Task: estimate the SevenNet-0 (machine-learned potential) result for tetragonal BaCd₁₁ (I4₁/amd, #141).
Answer: heat of formation -0.17 eV atom⁻¹

Q: What does r2SCAN+D3(BJ) give for rhombohedral BiSbSTe₂ (R3m, #160) (remark: doubtful: it includes the strain energy of another functional's geometry)?
A: The heat of formation is -0.28 eV atom⁻¹.